Compound & System & Functional & Remark & Result \\
\hline
clean (-111) face of HfO$_{2}$ in the monoclinic phase & O atom (in C12H10Co2O6; bonded to C; one of 3 alike) of reacted dicobalt hexacarbonyl tert-butylacetylene (rearranged), coverage 0.76 × 10¹⁴ cm⁻² & HSE06 ΔSCF on r²SCAN+rVV10 geometries & its lab check passed, but had no case like this; other products may be lower; less sure, as electrons probably drifted into a level that the hole pulls down & O 1s core ionization energy (relative to the vacuum level of the surface with no adsorbate, calibrated using one experimental peak) 539.62 eV; O 1s chemical shift referenced to the substrate's own O 1s line 4.14 eV \\
amorphous SiO$_{2}$ with surface densities of 2.1 OSi(CH3)3 and 2.1 OH per nm² & surface O atom (bonded to Si; accepting an H bond from O; 3.5 Å below the adsorbate-free surface's top heavy atom) beside reacted 1,3-dimethylimidazol-2-ylidene (turned into C5H9N2 (with H from the slab, with no bond to the surface)), coverage 0.69 × 10¹⁴ cm⁻² & r²SCAN ΔSCF on r²SCAN+rVV10 geometries & its lab check passed, but had no case like this; one small patch, and a learned potential made the glass; the surface is metastable, as it has a lower form; other products may be lower & O 1s core ionization energy (relative to the vacuum level of the surface with no adsorbate, calibrated using one experimental peak) 534.73 eV; O 1s chemical shift referenced to the substrate's own O 1s line -2.85 eV; initial-state contribution to the O 1s core-level shift relative to the substrate peak -2.45 eV; relaxation contribution to the O 1s chemical shift with respect to the substrate peak -0.40 eV \\
amorphous Al$_{2}$O$_{3}$ with 7.2 OH groups/nm² & O atom (bonded to C and Si; one of 2 alike) of intact adsorbed (3-aminopropyl)triethoxysilane, coverage 0.45 × 10¹⁴ cm⁻² & r²SCAN ΔSCF on r²SCAN+rVV10 geometries & its lab check passed, but had no case like this; one small patch, and a learned potential made the glass; the surface is metastable, as it has a lower form & O 1s core ionization energy (relative to the vacuum level of the surface with no adsorbate, calibrated using one experimental peak) 537.31 eV; O 1s chemical shift referenced to the substrate's own O 1s line 1.28 eV; initial-state contribution to the O 1s core-level shift relative to the substrate peak 0.77 eV; relaxation contribution to the O 1s chemical shift with respect to the substrate peak 0.51 eV \\
hydroxylated wz-ZnO(0001) (5.6 μ-OH nm⁻²) & surface O atom (bonded to H and Zn, and to In of the adsorbate; 0.6 Å above the adsorbate-free surface's top heavy atom) beside the adsorbed product of the step O-H* + InCp → O-In* + CpH, coverage 0.92 × 10¹⁴ cm⁻² & PBEsol ΔSCF on r²SCAN+rVV10 geometries & its lab check passed, but had no case like this; the slab has an unscreened polarization field; the slab's own field lowers the top's lines by roughly 0.2 eV against the substrate's; the product may have lower forms & O 1s core ionization energy (relative to the vacuum level of the surface with no adsorbate, calibrated using one experimental peak) 534.58 eV; O 1s chemical shift referenced to the substrate's own O 1s line 1.06 eV \\
bare monoclinic ZrO2(-111) & surface O atom (bonded to 2 Zr, and to Si of the adsorbate; level with the adsorbate-free surface's top heavy atom) beside intact adsorbed SiCl4, coverage 0.75 per nm² & PBEsol ΔSCF on r²SCAN+rVV10 geometries & its lab check passed, but had no case like this; at best metastable, as a reacted form is lower & O 1s core ionization energy (relative to the vacuum level of the surface with no adsorbate, calibrated using one experimental peak) 535.71 eV; O 1s chemical shift referenced to the substrate's own O 1s line 0.37 eV \\